Computed values

Calculations on Ni on Al's site at the coherent twin boundary on (111) in Al3Sc (Pm-3m) (a mirror twin) with r²SCAN (VASP) yield a V_rel (far from the fault) of -6.0 Å^3.
With HSE06 on r²SCAN geometries, we obtain for an O atom (of a hydroxyl; neighbours Zn at 2.03 Å (which has 5 O), Zn at 2.19 Å (4 O), In at 2.28 Å (6 O); H at 0.982 Å; 0.98 Å from the defect) at an O vacancy holding two H (charge +2; as one H on metal and a hydroxyl; the missing O was bonded to 2 Ga and 1 Zn; nearest metals Ga at 1.8 Å, Ga at 1.9 Å, Zn at 2.6 Å, Zn at 3.2 Å and Ga at 3.4 Å) in amorphous oxide with a metal composition of In:Ga:Zn = 1:3:6 (remark: such values missed their lab check; a learned potential made the glass) a nuclear quadrupole coupling constant C_Q of ¹⁷O of -5.08 MHz and a quadrupole asymmetry parameter η of 0.60.
With DFT (r2SCAN), we obtain for C diffusion along the coincidence interface of Mo(001) with TiN(001) (matched at 8:9 surface cells, rotated by 45°, TiN strained by -0.7% and -0.7%) (remark: this method missed its lab check; an idealized interface) an Em of interstitial C along [010] of 2.27 eV and an Em of interstitial C along [-100] of 2.27 eV.
With optB86b-vdW on r²SCAN geometries, we obtain for vacancy-assisted gold migration in AlIr (Pm-3m) (substituting for Ir, as a complex with a vacant Ir site) (remark: not checked against measurements) an Eb(solute–vacancy), with Eb > 0 for attraction of 0.00 eV.
Calculations on the band of the rock of NH2 bonded to Si (5 modes per cell) at the reacting site before the step Ru(dmbd)(CO)3 → Ru(dmbd)(CO)2* + CO (dmbd = 2,3-dimethylbutadiene) on (0001) face of beta-Si3N4 carrying 6.0 NH2 sites and 6.0 NH sites per nm² (computational cell 1.5 nm² in area) with r²SCAN+rVV10 (remark: not checked against measurements) yield an IIR per cell (E ⊥ surface) of 9.2 km/mol.
With HSE06 on r²SCAN geometries, we obtain for an O atom (bonded to 3 Ga; 2.66 Å from the defect) at an O vacancy (charge 0; the missing O was bonded to 3 Ga; nearest metals Ga at 1.3 Å, Ga at 1.4 Å, Ga at 3.0 Å, Ga at 3.2 Å and Ga at 3.5 Å) in a-GaZnO (Ga:Zn = 5:1) (remark: such values missed their lab check; a learned potential made the glass; includes a lasting rearrangement of the glass) a nuclear quadrupole coupling constant C_Q of ¹⁷O of 6.74 MHz.
Calculations on the gas-phase dissociative ionization e⁻ + YEt2(OH) → YEt2 + OH⁺ + 2 e⁻ with B2GP-PLYP-D3(BJ)//ωB97X-D3(BJ) (remark: not checked against measurements) yield a thermochemical onset at 0 K of 18.50 eV.
Calculations on the gas-phase ligand exchange Co(tmeda)Cl2 + SiH2I2 → Co(tmeda)ClI + SiH2ClI (tmeda: tetramethylethylenediamine) with ωB97X-D3(BJ) yield a ΔS‡ at 298 K and 1 bar, quartet path, relative to separated reactants of -199.5 J/(mol K) and a zero-point contribution to the activation enthalpy from separated reactants, quartet path of 4.6 kJ/mol.
Calculations on the reaction Al* + 3 F* + 2 NH3(g) → Al vacancy + AlF(NH2)2(g) + 2 HF(g) at a top Al atom (originally bonded to 6 F) on six-coordinate site of α-AlF3(01-12) (periodic surface cell, 1.92 nm² in area) with RPBE//r²SCAN+rVV10 (remark: r2SCAN+rVV10 missed its lab check on which materials etch) yield a ΔE_rxn per atom removed (overall reaction) of 5.18 eV.
Calculations on AlLuSi (Cmcm) ((100) surface orientation, in-plane transport direction orthogonal to [001], no grain boundaries, purely diffuse surface scattering) with r²SCAN + a Boltzmann size-effect model (remark: not checked against measurements; its bulk resistivity comes from a calculation that missed its lab check) yield a 295 K resistivity of a square nanowire, 5 nm × 5 nm cross-section of 98.5 μΩ·cm, a 295 K resistivity of a square nanowire, 10 nm × 10 nm cross-section of 61.4 μΩ·cm and a 295 K resistivity of a square nanowire, 20 nm × 20 nm cross-section of 42.8 μΩ·cm.
With transition-state theory on r²SCAN+rVV10, we obtain for a lone Nb adatom on stepped Cu(111) at the B step (triangular microfacet) (remark: this method missed its lab check on barriers; the adatom is metastable, as it's lower once it enters or rearranges the surface; functionals disagree on its spin; the prefactor is assumed, and may be tenfold off; only a scale, as the barrier is under 3 kT) a single-path rate of adatom descent at the step via atomic exchange at 25 °C of 4.6e+11 s⁻¹, a single-path rate of adatom descent at the step via atomic exchange at 100 °C of 5.7e+11 s⁻¹, a single-path rate of adatom descent at the step via atomic exchange at 250 °C of 7.2e+11 s⁻¹ and a single-path rate of adatom descent at the step via atomic exchange at 400 °C of 8.3e+11 s⁻¹.
With DFT (r2SCAN), we obtain for an O atom (bonded to 1 In and 3 Zn; 2.85 Å from the defect) at an O vacancy (charge 0; the missing O was bonded to 2 In and 1 Zn; nearest metals Zn at 1.6 Å, In at 1.7 Å, In at 1.8 Å, In at 3.3 Å and Zn at 3.6 Å) in a-InZnO (In:Zn = 1:2) (remark: not checked against measurements; a learned potential made the glass; with the core hole its sign may differ) an O 1s binding energy shift without final-state effects, relative to the O average in the defect-free film of 0.05 eV and an initial-state O 1s core-level binding energy shift relative to the same atom in the defect-free structure of 0.12 eV.
Calculations on a surface Al atom (bonded to 4 O; 2.4 Å below the adsorbate-free surface's top heavy atom) beside reacted ZrCl4 (split into Cl3Zr (on Al and O) and Cl (on Al)) on clean amorphous Al2O3 surface (adsorbed at an areal density of 0.90/nm²) with HSE06 ΔSCF on r²SCAN+rVV10 geometries (remark: its lab check passed, but had no case like this; one small patch, and a learned potential made the glass; other products may be lower) yield an Al 2p3/2 core-level shift with respect to the substrate line of 0.44 eV.
With hybrid DFT (HSE06), we obtain for N replacing O near the interface of an amorphous SiO2 layer on amorphous InGaZnO4 (at a depth of 0.8 Å in amorphous InGaZnO4 from interface 1, with 1 Ga, 1 In and 1 Si nearest neighbors) (remark: one site in one model; one charge is only metastable; the glass itself may hold the carrier; includes a wider rearrangement of the stack; not converged with the cell's size; an unsure charge correction; this method missed its lab check; includes rebonding) an E − EV of amorphous InGaZnO4 for the vertical +4 → +5 transition of 0.16 eV, a relaxation energy after the vertical transition from charge +4 to +5 of 2.84 eV and a total mass-weighted displacement, +5/+4 of 13.4 amu^½ Å.
With hybrid DFT (HSE06), we obtain for a complex of a calcium substitutional on gallium and a cadmium substitutional on gallium (CaGa–CdGa) in alpha-gallium nitride (charge -1, spin 1/2, about Cs symmetry, nucleus: N with 4 Ga at 1.93 to 1.96 Å, 2.91 Å from the atom with the most spin, mean of 2 alike) a ¹⁴N HFC principal value Aii (lowest in magnitude) of 0.61 MHz, a ¹⁴N A-tensor eigenvalue of intermediate magnitude of 0.63 MHz, a principal ¹⁴N hyperfine coupling constant of largest magnitude of 7.18 MHz and a core-polarization contribution to the ¹⁴N isotropic hyperfine coupling constant of -2.09 MHz.
With LDA on r²SCAN+rVV10 geometries, we obtain for a shorted metal-ferroelectric-metal structure of Pca2_1 Hf0.5Zr0.5O2(001) with N-terminated TiN(111) as top and bottom electrodes (8 cation planes thick, ordered alloy, rock-salt TiN strained to fit the film, abrupt single-domain model, polarization counted from cubic fluorite, with 1 O removed for each outermost cation at its top interface, polarized away from the top interface) (remark: not checked against measurements; an electrode reconstructed in the reference capacitor) a shift in the top-electrode electron injection barrier, referenced to the stoichiometric interface of -0.40 eV.
Calculations on a vanadium substitutional on lanthanum in hexagonal lanthana (charge 0, spin 1, about C3v symmetry, nucleus: V with 4 O at 1.91 to 1.97 Å, part of the defect and with the most spin) with r²SCAN on HSE06 geometries (remark: transition-metal guests' couplings missed their lab check; the orbital term is left out, and may be large) yield an A_iso(⁵¹V) of -90.4 MHz and an axial anisotropy (A∥ − A_iso)/2 of the ⁵¹V hyperfine tensor of 47.2 MHz.
Calculations on a free-standing (100) film of 6 cation layers cut from α-PbO2-type (Pbcn) GeO2 (indexed on a 4.3 × 5.3 × 4.8 Å cell, with 1 HF taken up on each face per 25 Å² cell) with r²SCAN+rVV10 (remark: not checked against measurements) yield a mean metal–ligand bond length of surface OH species attached to 2 metal centres of 1.91 angstrom and a mean QTAIM charge of surface OH with 2 nearest-neighbour cations of -0.57 e.
With rev-vdW-DF2 with spin-orbit coupling, we obtain for the HfSe2/In2Te3 heterobilayer with polar α-In2Se3-type In2Te3 (2×2 over √3×√3 cells with 30° rotation, polar layer strained, change upon polarization switching from away from HfSe2 to toward HfSe2) (remark: not checked against measurements; rough, as the gap is nearly or fully closed) a change in the atom-averaged electrostatic potential difference V(HfSe2) − V(polar layer) of 0.460 V.
Calculations on a zero-bias MIM junction of FE Hf0.5Zr0.5O2(001) (Pca2_1) with W(110) on both sides (8 cation planes thick, ordered alloy, bcc W strained to fit the film, abrupt single-domain model, polarization counted from cubic fluorite, with Mo in place of all the outermost cations and 1 O added for each outermost cation at its top interface, polarized toward the top interface) with RPBE on r²SCAN+rVV10 geometries (remark: not checked against measurements) yield an Ez in the film (+z along the out-of-plane polarization) of 3.5 MV/cm.
Calculations on a complex of a germanium substitutional on aluminum and a nitrogen interstitial (Ge_Al–N_i) in wurtzite aluminum nitride (charge -1, spin 1/2, about Cs symmetry, nucleus: Al with 4 N at 1.87 to 1.89 Å, 4.94 Å from the atom with the most spin, mean of 2 alike) with DD-PBE0 on HSE06 geometries (remark: this charge is never the stable one; the isotropic part lacks core polarization) yield an a_iso(²⁷Al) of 15.1 MHz and a ²⁷Al anisotropic hyperfine constant b (A∥ = a + 2b) of 0.80 MHz.
Calculations on RuCl4* → RuCl3* + Cl* on RuAl(100), Al-terminated, 6.5 CH3 nm⁻² precoverage (slab area 1.07 × 10⁻¹⁴ cm² per cell) with r²SCAN+rVV10//rev-vdW-DF2 (remark: the same calculation in rev-vdW-DF2 missed its lab check on clean surfaces' barriers; the layer rearranges into a higher form than its reference, and a lower one may exist; may be bound too weakly, as this method favours another spin) yield an energy barrier for the surface reaction from the adsorbed initial state of 0.26 eV, an apparent activation energy relative to the gas-phase reactant of -2.68 eV and a transition-state destabilization relative to the clean surface, both energies referenced to the gas (positive = less stable) of 3.79 eV.
Calculations on the elementary step NH3* → NH2* + H* on NH-covered Rh(211) with 9.4 preadsorbed NH per nm² (slab area 1.07 × 10⁻¹⁴ cm² per cell) with harmonic transition-state theory on rev-vdW-DF2 (remark: this method missed its lab check on clean surfaces' barriers) yield a log10 of the forward rate coefficient in s⁻¹ at 200 °C of 0.4, a log10 of the forward rate coefficient in s⁻¹ at 300 °C of 2.3, a log10 of the forward rate coefficient in s⁻¹ at 400 °C of 3.7, a log10 of the reverse rate constant in s⁻¹ at 300 °C, per site at unit coverages of 3.3 and a common logarithm of the reaction probability per surface collision from the gas phase at 300 °C, layer blocking not included of -8.7.
With hybrid DFT (HSE06), we obtain for a complex of a calcium substitutional on yttrium and a nitrogen substitutional on oxygen (CaY–NO) in bixbyite yttria (charge +2, spin 1, on the Y site with 6 O at a mean 2.28 Å, about C1 symmetry, nucleus: O with 1 N at 1.26 Å, 1 Ca at 2.39 Å and 2 Y at 2.62 to 2.63 Å, 1.26 Å from the atom with the most spin) a principal component of A(¹⁷O) with the smallest absolute value of 24.7 MHz, a principal component of A(¹⁷O) with the second-largest magnitude of -47.0 MHz, a largest-magnitude principal value of the ¹⁷O hyperfine tensor of -50.4 MHz and a core correction A1c to the ¹⁷O Fermi-contact hyperfine coupling of 39.5 MHz.